DFT results

Within r2SCAN with HSE06 band edges, the V_Cu defect in CuErS₂ (space group Pnma) (growth conditions giving the lowest defect formation energy) is found to have a formation energy with the Fermi level at midgap of -0.23 eV.
Within r2SCAN with HSE06 band edges, Sr on Ag's site in AgBiCr2O8 (space group I-4) (in equilibrium with the phases into which the crystal would decompose) (remark: further charges may be stable; By its imaginary polar vibration the perfect crystal would distort at 0 K, and these numbers are for the undistorted form) is found to have a formation energy with the Fermi level at midgap of -0.22 eV.
Within r2SCAN with HSE06 band edges, the Oᵢ defect in TiSi₂O₆ (space group C2/c) (growth conditions giving the lowest defect formation energy) (remark: further charges may be stable) is found to have a formation energy with the Fermi level at midgap of 3.15 eV.
N on O's site in Na2PdP2O7 (space group C2/c) (site 4e at 0 0.53 0.25, in the growth that favours it most) was studied in r2SCAN with HSE06 band edges (remark: further charges may be stable), where its formation energy with the Fermi level at midgap equals 3.91 eV.
The N_Ge defect in RhNbGe (space group F4̄3m) (growth conditions giving the lowest defect formation energy) was studied in r2SCAN with HSE06 band edges (remark: further charges may be stable), where its formation energy with the Fermi level at midgap equals 5.29 eV.
Within r2SCAN with HSE06 band edges, the V_O defect in MgTi₂O₁₀P₂ (space group P2₁/c) (4e site, x = 0.23, y = 0.16, z = 1.0, in the growth limit that most favours the defect) (remark: further charges may be stable) is found to have a formation energy with the Fermi level at midgap of -0.56 eV.
Within r2SCAN+rVV10 with HSE06 band edges, N vacancy in C18H18Br2N2 (space group P21/c) (in equilibrium with the phases into which the crystal would decompose) (remark: Its formation energy is below zero at every Fermi level, so either the crystal takes up this defect in bulk, or a competing phase that would limit it isn't listed) is found to have a formation energy with the Fermi level at midgap of -0.46 eV.
N on S's site in Ag2SnSeS2 (space group Cmc21) (in the growth that favours it most) was studied in r2SCAN+rVV10 with HSE06 band edges, where its formation energy with the Fermi level at midgap equals 3.57 eV.
Within r2SCAN with HSE06 band edges, the O_P defect in SrGe₂P₂ (space group P4₂mc) (growth conditions giving the lowest defect formation energy) is found to have a formation energy with the Fermi level at midgap of 2.28 eV.
The Hᵢ defect in SnBe₂SiAs₄ (space group I4̄) (growth conditions giving the lowest defect formation energy) was studied in r2SCAN with HSE06 band edges, where its formation energy with the Fermi level at midgap equals 1.95 eV.
Within r2SCAN with HSE06 band edges, Ca vacancy in CaZn3O4 (space group Cm) (in the growth that favours it most) (remark: further charges may be stable) is found to have a formation energy with the Fermi level at midgap of 3.00 eV.
The F_O defect in Al₂SrGeO₆ (space group C2/c) (8f position, fractional coordinates 0.18, 0.02, 0.08, synthesis conditions most favouring the defect) was studied in r2SCAN with HSE06 band edges (remark: further charges may be stable), where its formation energy with the Fermi level at midgap equals 0.90 eV.